| Compound | Symmetry | Theory | Mean distance from the S site to its first shell of neighbours [Å] |
|---|---|---|---|
| LiS8 | C2 | DFT (r2SCAN) | 1.905 |
| actinium indium sulfide (AcInS₂) | P2₁/m, monoclinic | DFT (r2SCAN) | 3.011 |
| rubidium potassium sulfide (RbKS₆) | C2/m, monoclinic | DFT (r2SCAN) | 1.958 |
| BaSiS3 | C2/m | DFT (r2SCAN) | 2.124 |
| aluminum indium sulfide (AlIn₃S₈) | Cm, monoclinic | r2SCAN+D3(BJ) | 2.398 |
| LuTaS4 | P2/c | hybrid DFT (HSE06) | 2.392 |
| AgBS₂ | C2/m, monoclinic | DFT (r2SCAN) | 1.946 |
| scandium sulfide (Sc₂S₃) | P2₁/m, monoclinic | DFT (r2SCAN) | 2.603 |